Compound	Space group	Case	Theory	HSE06 hole effective mass along the lightest direction [m_0]	Largest principal hole effective mass (HSE06) [m_0]	Assured hole density-of-states effective mass (HSE06) [m_0]	Valence band complexity factor N<sub>v</sub>*K* from HSE06	Assured p-type complexity factor at the HSE06 level	Smallest HSE06-calculated vertical energy distance from the hole band to the next band near the VB edge [eV]
monoclinic Ir<sub>2</sub>BaS<sub>4</sub>	No. 11	carriers: holes	HSE06	0.86	1.85	3.55	7.2	5.9	0.00